Simulation summary

We ran r2SCAN on a Ga atom (bonded to 4 O; 3.87 Å from the defect) at interstitial H (charge -1; as a hydroxyl; nearest metals Zn at 2.3 Å, Ga at 2.3 Å, In at 2.5 Å, Ga at 2.8 Å and In at 2.8 Å) in InGaZnO4 (amorphous, quench rate = 3 K/ps) (remark: not checked against measurements; a learned potential made the glass; it may ionize in a larger cell; metals trap two of the electrons, and in HSE06 such forms are almost never as stable as charge +1; without the cell's charged background, about 0.2 eV higher per unit of positive charge; with the core hole its sign may differ) and found that its Ga 1s BE shift (initial state only) vs. mean Ga BE of the defect-free film is 0.15 eV and its Ga 1s BE shift (initial state only, same atom, defective minus pristine) is -0.01 eV.